Calculated properties

Task: estimate the r2SCAN result for orthorhombic Cr1 N4 Zn3 (space group No. 31).
Answer: energy offset between the first and second valence bands 0.63 eV